According to r²SCAN, SrW2Ni (space group P21/m) has a volume of 22.7 Å^3/atom.
At the r²SCAN level, Zn₃Be₂O₅ (space group C2) shows a volume of 9.5 Å^3/atom.